| Formula | Case | Method | Remark | Hafnium-177 hyperfine interaction tensor eigenvalue closest to zero [MHz] | Hafnium-177 hyperfine interaction tensor eigenvalue with the middle absolute value [MHz] | ¹⁷⁷Hf HFC principal value Aii (greatest in magnitude) [MHz] |
|---|---|---|---|---|---|---|
| ferroelectric orthorhombic HfO2 | Mg–Sc defect pair (Mg(Hf)–Sc(Hf)), charge 0, spin 1/2, about C1 symmetry, nucleus: Hf with 7 O at 2.05 to 2.21 Å, 2.16 Å from the atom with the most spin | HSE06 | a lower, rearranged state exists; the electron may be partly the host's own; the isotropic part lacks core polarization | -17.6 | -18.9 | -19.6 |